DFT results

CrB-type AlHf, under 15 GPa; WC; computed band gap 0.0 eV
Si5C4Ge in I-4, -0.5% biaxial strain in the (001) plane; PET-OMAD-S+D3(BJ) (machine-learned potential) (remark: without LO-TO splitting); highest zone-center phonon 793 cm-1